First-principles data

Crystal & System & Method & Remark & Result \\
\hline
SiMe3(OMe) adsorbed on a free monolayer of MoS2 & molecular adsorption, coverage 0.72 nm⁻² & RPA+rSE@PBEsol//r²SCAN+rVV10 & not checked against measurements & adsorption energy (negative if bound) -0.43 eV \\
reaction [Ti(OH)$_{4}$(H$_{2}$O)$_{2}$] + C$_{5}$H$_{9}$NO$_{4}$ ⇌ [Ti(C$_{5}$H$_{7}$NO$_{4}$)(OH)$_{2}$(H$_{2}$O)] + 3 H$_{2}$O in aqueous solution & ligand, in any protonation state: L-glutamate & ωB97M-V/SMD//B3LYP-D4 with no outer waters & not checked against measurements, and ωB97M-V/SMD's mean absolute error on binding constants is 8.1 log units & log_10 K (25 °C) 8.8; standard reaction Gibbs energy at 25 °C -50.5 kJ/mol \\
reaction Ir(PF$_{3}$)$_{4}$* → Ir(PF$_{3}$)$_{3}$* + PF$_{3}$* on Si-terminated IrSi(011) (axes b < a < c) & - & harmonic transition-state theory on rev-vdW-DF2 & this method missed its lab check on barriers & log10 k$_{fwd}$ (s⁻¹) at 200 °C 10.4; log10 k$_{fwd}$ (s⁻¹) at 300 °C 10.8; log10 k$_{fwd}$ (s⁻¹) at 400 °C 11.0; lg(k$_{rev}$/s⁻¹) at 300 °C, site-normalised, unit coverages -6.1 \\
Si-doped m-ZrO$_{2}$ (P21/c), 6.25 cat% Si & epitaxial constraint: polar phase (001), biaxial strain +1%, orientation of lowest energy for this phase, 1 SQS, Zr$_{30}$Si$_{2}$O$_{64}$ & r²SCAN+rVV10 & not checked against measurements & one third of the trace of the static dielectric tensor at fixed strain 18.6; low-frequency clamped dielectric constant normal to the film, long and twofold axes in-plane 21.0; mean high-frequency relative permittivity 4.75; lowest eigenvalue of the clamped static dielectric tensor 16.0; intermediate principal value of the clamped static dielectric tensor 18.7; highest principal static relative permittivity at constant strain 21.1 \\